r2SCAN+rVV10 run on Cs₉GaO₄(110) slab [I4/mcm], terminated by half a layer of Cs over Cs finished: surface formation energy = 0.11 J m⁻²
DFT (r2SCAN) run on RuIr₃O₈ [Immm], neutral O vacancy defect (Vac_O), site 4j at 0.5 0 0.31, O-rich finished: unrelaxed formation energy E_f = 4.09 eV, ΔM_tot = -0.7 Bohr magnetons
r2SCAN with HSE06 band edges run on KTaP₂O₆(P₂O₇) [P2₁2₁2₁], K self-interstitial (Kᵢ) (remark: further charges may be stable) finished: unpaired-electron count n_unp at a net charge of +1 = 0.00, unpaired-electron count n_unp at a net charge of 0 = 1
r2SCAN with HSE06 band edges run on LaY₇O₁₂ [C2/c], Mg on the La site (Mg_La) finished: ZPL position for electron capture by a center of charge 0 = 4.48 eV, Franck–Condon relaxation energy on electron trapping by the 0 charge state = 1.16 eV, mean phonon energy Eph for capture of an electron by the 0 charge state = 48 meV, Huang–Rhys factor (lower bound) for electron capture in the 0 charge state = 24.2, classical activation energy for non-radiative electron capture by a centre of charge 0 = 2.37 eV, peak photon energy emitted if electron capture by the 0 charge state is radiative = 3.32 eV